First-principles data

gas-phase reaction GaMe2(iPr) → GaHMe2 + propene by transition-state theory on r2SCAN-D4//PBE0-D3(BJ) (remark: not checked against measurements) -> log10[k∞(200 °C)/s⁻¹] -1.9, log10[k∞(300 °C)/s⁻¹] 0.7, log10[k∞(400 °C)/s⁻¹] 2.6